First-principles data

r²SCAN predicts that the intrinsic (111) stacking fault in a random A1-type Cu₀.₉₁₇Ge₀.₀₈₃ solid solution (in the absence of segregation) (remark: rough) has an out-of-plane expansion at the fault of 0.01 Å.